Simulation summary

NiAs-type TiAs, at a pressure of 4 GPa; DFT-HSE06; density of states within about 0.2 eV of the Fermi level 0.582 states/eV per atom; mean Fermi velocity 3.231 10⁵ m/s
Au2Al2Se3S [P1]; DFT-PBEsol; hole mass (harmonic mean over directions) 0.364 m_e; shear modulus (Hill average) 27.15 GPa; Young's modulus (Hill average) 71.97 GPa; highest zone-centre vibration of the computed cell 409.9 cm⁻¹; energy of mixing from AuAlS2 and AuAlSe2 in the P2/c structure 6.685 meV/atom; Poisson's ratio (Hill average) 0.326
Ti3Ta6MoW2 [Immm]; DFT-r2SCAN; mean distance from W to its 8 nearest neighbours 2.768 Å
Pt<sub>5</sub>Ag<sub>2</sub> [I4/mmm, tetragonal]; DFT-HSE06; density of states within about 0.2 eV of the Fermi level 0.722 states/eV per atom
Al<sub>8</sub>CoFeHf<sub>2</sub> [I4/mmm, tetragonal]; DFT-HSE06 (remark: without LO-TO splitting); highest zone-center phonon frequency 421 cm-1
Na2GeN2 [I4/mmm], +1.5% biaxial strain in the (100) plane, other dimensions held; DFT-HSE06; computed smallest direct gap 1.577 eV; energy relative to the unstrained cell 2.871 meV/atom; mean in-plane stress, positive in tension 1.783 GPa
AuAg<sub>3</sub>La<sub>2</sub>Si<sub>4</sub> [C222, orthorhombic], at a pressure of 3 GPa; BEEF-vdW; computed band gap 0.00 eV
La3Y3Zn3Mg2Al [Imm2]; DFT-PBEsol; lowest optical phonon at the zone centre (negative if imaginary) 42.86 cm⁻¹
NbTaHfSi<sub>6</sub> [P2, monoclinic]; BEEF-vdW; volume 15.1 Å³/atom
Pb<sub>2</sub>MgS<sub>3</sub> [Immm, orthorhombic]; DFT-PBEsol; formation energy -0.82 eV/atom
RaCd2Sb2 [P-3m1], at 6 GPa; DFT-HSE06; change in volume -11.14 %
V2B3 [Cmcm], +3% uniaxial strain along [100]; PET-OMat-S (machine-learned potential) (remark: without LO-TO splitting); highest zone-center phonon frequency 928 cm-1
KHClI [Pm, monoclinic], at a pressure of 2 GPa; DFT-r2SCAN; computed smallest direct gap 4.357 eV
CuSr<sub>2</sub>O<sub>2</sub>I [R-3m, rhombohedral]; optB88-vdW; volume 23.7 Å³/atom
SnNiLuLi [F-43m, cubic]; DFT (LDA) (remark: doubtful); static dielectric constant 28.5
Cd<sub>4</sub>SeTe<sub>3</sub> [Amm2, orthorhombic]; PET-OMAD-S (machine-learned potential); formation energy -0.41 eV/atom
HfCuGaAl [Pmmm]; DFT (LDA); formation energy -0.41 eV/atom
4H-Ag, +2.4% strain along the [11-20] axis, no transverse cell relaxation; HISS; lowest optical phonon at the zone centre (negative if imaginary) 42.43 cm⁻¹
YV2Ga2 [I4/mmm], at 5 GPa; PET-OMat-S (machine-learned potential) (remark: without LO-TO splitting); highest zone-center phonon frequency 276 cm-1
Mo<sub>2</sub>Ta<sub>3</sub> [R-3m, rhombohedral]; rMS-RPBEl; density of states within about 0.2 eV of the Fermi level 0.726 states/eV per atom
Y2VAsO8 [I-4m2]; DFT-PBEsol; bulk modulus 137 GPa
GaYMgO<sub>4</sub> [Imma, orthorhombic], in the MgScGaO<sub>4</sub> lattice; evGW0@r²SCAN; computed band gap 5.60 eV
CoKO<sub>2</sub> [P4/nmm, tetragonal], ε<sub>biax</sub> = +2% in the (001) plane, all other strains zero; DFT-r2SCAN (remark: not the ground state); largest spin moment on one atom 2.798 μB; energy relative to the unstrained cell 7.683 meV/atom; mean in-plane stress, positive in tension 4.097 GPa
Zr6Si2Al [P-62m]; SCAN; computed band gap 0.00 eV